## Pb2As3O6Br [#11], p-type carriers
r2SCAN + SOC results
thermoelectric power at 600 K and a carrier density of 1e+18 cm⁻³: 725 uV/K
thermoelectric power at 600 K and a carrier density of 1e+19 cm⁻³: 527 uV/K
thermoelectric power at 600 K and a carrier density of 1e+20 cm⁻³: 329 uV/K
thermoelectric power at 600 K and a carrier density of 1e+21 cm⁻³: 136 uV/K

## Ba3InRhO6 [#167], p-type carriers
r2SCAN + SOC results
thermoelectric power at 600 K and a carrier density of 1e+18 cm⁻³: 788 uV/K
thermoelectric power at 600 K and a carrier density of 1e+19 cm⁻³: 589 uV/K
thermoelectric power at 600 K and a carrier density of 1e+20 cm⁻³: 391 uV/K
thermoelectric power at 600 K and a carrier density of 1e+21 cm⁻³: 190 uV/K

## tr3-calcium disilicide, negative charge carriers (e⁻)
r2SCAN + SOC results
remark: The undoped crystal's own electrons and holes change the coefficient by 10 μV/K or more up to 10²¹ per cm³ at 300 K, up to 10²¹ at 600 K and up to 10²¹ at 900 K, and the second set's often at heavier doping and lower temperature too. Those values hang on the overlap, and on giving electrons and holes the same relaxation time. r2SCAN can close a real gap
thermoelectric power at 600 K and a carrier density of 1e+18 cm⁻³: -53 uV/K
thermoelectric power at 600 K and a carrier density of 1e+19 cm⁻³: -53 uV/K
thermoelectric power at 600 K and a carrier density of 1e+20 cm⁻³: -55 uV/K
thermoelectric power at 600 K and a carrier density of 1e+21 cm⁻³: -59 uV/K

## barium gallate [#40], negative charge carriers (e⁻)
r2SCAN + SOC results
thermoelectric power at 600 K and a carrier density of 1e+18 cm⁻³: -463 uV/K
thermoelectric power at 600 K and a carrier density of 1e+19 cm⁻³: -268 uV/K
thermoelectric power at 600 K and a carrier density of 1e+20 cm⁻³: -103 uV/K

## Ba2MgH6 [P-3m1], holes
r2SCAN + SOC results
thermoelectric power at 600 K and a carrier density of 1e+18 cm⁻³: 733 uV/K
thermoelectric power at 600 K and a carrier density of 1e+19 cm⁻³: 535 uV/K
thermoelectric power at 600 K and a carrier density of 1e+20 cm⁻³: 337 uV/K
thermoelectric power at 600 K and a carrier density of 1e+21 cm⁻³: 143 uV/K

## Ag2GeTe2Se [#36], p-type carriers
HSE06 + SOC results
thermoelectric power at 600 K and a carrier density of 1e+18 cm⁻³: 464 uV/K
thermoelectric power at 600 K and a carrier density of 1e+19 cm⁻³: 456 uV/K
thermoelectric power at 600 K and a carrier density of 1e+20 cm⁻³: 262 uV/K
thermoelectric power at 600 K and a carrier density of 1e+21 cm⁻³: 81 uV/K

## ordered Hg0.5Zn0.5Te [#122], p-type carriers
HSE06 + SOC results
thermoelectric power at 600 K and a carrier density of 1e+18 cm⁻³: 535 uV/K
thermoelectric power at 600 K and a carrier density of 1e+19 cm⁻³: 339 uV/K
thermoelectric power at 600 K and a carrier density of 1e+20 cm⁻³: 158 uV/K
thermoelectric power at 600 K and a carrier density of 1e+21 cm⁻³: 52 uV/K

## Na2Cu4S3 [#12], negative charge carriers (e⁻)
HSE06 + SOC results
thermoelectric power at 600 K and a carrier density of 1e+18 cm⁻³: -494 uV/K
thermoelectric power at 600 K and a carrier density of 1e+19 cm⁻³: -301 uV/K
thermoelectric power at 600 K and a carrier density of 1e+20 cm⁻³: -140 uV/K
thermoelectric power at 600 K and a carrier density of 1e+21 cm⁻³: -56 uV/K

## ordered CdTe0.2Se0.8 [#156], p-type carriers
HSE06 + SOC results
thermoelectric power at 600 K and a carrier density of 1e+18 cm⁻³: 415 uV/K
thermoelectric power at 600 K and a carrier density of 1e+19 cm⁻³: 226 uV/K
thermoelectric power at 600 K and a carrier density of 1e+20 cm⁻³: 82 uV/K

## kappa-aluminum fluoride, negative charge carriers (e⁻)
r2SCAN + SOC results
thermoelectric power at 600 K and a carrier density of 1e+18 cm⁻³: -509 uV/K
thermoelectric power at 600 K and a carrier density of 1e+19 cm⁻³: -313 uV/K
thermoelectric power at 600 K and a carrier density of 1e+20 cm⁻³: -138 uV/K

## Ag2Zn2TeO6 [#12], p-type carriers
r2SCAN + SOC results
remark: The undoped crystal's own electrons and holes change the coefficient by 10 μV/K or more up to 10¹⁸ per cm³ at 900 K, and the second set's often at heavier doping and lower temperature too. Those values hang on the gap, and on giving electrons and holes the same relaxation time. r2SCAN usually makes a gap too narrow. HSE06 gives these bands a gap of 2.12 eV
thermoelectric power at 600 K and a carrier density of 1e+18 cm⁻³: 704 uV/K
thermoelectric power at 600 K and a carrier density of 1e+19 cm⁻³: 506 uV/K
thermoelectric power at 600 K and a carrier density of 1e+20 cm⁻³: 308 uV/K
thermoelectric power at 600 K and a carrier density of 1e+21 cm⁻³: 122 uV/K

## CsSrCl3 [P4/mbm], electrons
r2SCAN + SOC results
thermoelectric power at 600 K and a carrier density of 1e+18 cm⁻³: -472 uV/K
thermoelectric power at 600 K and a carrier density of 1e+19 cm⁻³: -278 uV/K
thermoelectric power at 600 K and a carrier density of 1e+20 cm⁻³: -111 uV/K

## NiHf2S4 [#8], negative charge carriers (e⁻)
r2SCAN + SOC results
remark: The undoped crystal's own electrons and holes change the coefficient by 10 μV/K or more up to 10¹⁸ per cm³ at 300 K, up to 10¹⁹ at 600 K and up to 10²⁰ at 900 K, and the second set's often at heavier doping and lower temperature too. Those values hang on the gap, and on giving electrons and holes the same relaxation time. r2SCAN usually makes a gap too narrow. HSE06 gives these bands a gap of 0.88 eV
thermoelectric power at 600 K and a carrier density of 1e+18 cm⁻³: -62 uV/K
thermoelectric power at 600 K and a carrier density of 1e+19 cm⁻³: -248 uV/K
thermoelectric power at 600 K and a carrier density of 1e+20 cm⁻³: -285 uV/K
thermoelectric power at 600 K and a carrier density of 1e+21 cm⁻³: -112 uV/K

## PtSnTe [#29], p-type carriers
HSE06 + SOC results
thermoelectric power at 600 K and a carrier density of 1e+18 cm⁻³: 125 uV/K
thermoelectric power at 600 K and a carrier density of 1e+19 cm⁻³: 243 uV/K
thermoelectric power at 600 K and a carrier density of 1e+20 cm⁻³: 232 uV/K
thermoelectric power at 600 K and a carrier density of 1e+21 cm⁻³: 93 uV/K

## scandium oxychloride [#59], negative charge carriers (e⁻)
r2SCAN + SOC results
thermoelectric power at 600 K and a carrier density of 1e+18 cm⁻³: -755 uV/K
thermoelectric power at 600 K and a carrier density of 1e+19 cm⁻³: -557 uV/K
thermoelectric power at 600 K and a carrier density of 1e+20 cm⁻³: -360 uV/K
thermoelectric power at 600 K and a carrier density of 1e+21 cm⁻³: -181 uV/K

## WC-type niobium nitride, p-type carriers
HSE06 + SOC results
thermoelectric power at 600 K and a carrier density of 1e+18 cm⁻³: 26 uV/K
thermoelectric power at 600 K and a carrier density of 1e+19 cm⁻³: 28 uV/K
thermoelectric power at 600 K and a carrier density of 1e+20 cm⁻³: 48 uV/K
thermoelectric power at 600 K and a carrier density of 1e+21 cm⁻³: 69 uV/K